Simulation summary

## ordered Ge₀.₇₅Si₀.₂₅ in P3m1, no. 156
PBEsol results
cell parameter a: 3.965 Å
c: 13.01 Å

## InGa₄AlSb₆ (indium gallium aluminum antimonide) in R3, no. 146
PBEsol results
cell parameter a: 7.551 Å
c: 21.56 Å

## InGaAlAs₃ (indium gallium aluminum arsenide) in P3m1, no. 156
PBE results
cell parameter a: 4.162 Å
c: 10.22 Å
D_calc: 4.724 g/cc
average nearest-neighbor distance ⟨dNN⟩: 2.512 Å
minimum interatomic distance: 2.468 Å

## TiSi in Cmmm, Zr substituting for Ti, 1 in 16
PBE results
cell parameter a: 3.664 Å
b: 4.249 Å
c: 3.814 Å
average distance from the dopant site to its 12 nearest neighbors: 2.843 Å
change in average atomic volume: 1.567 %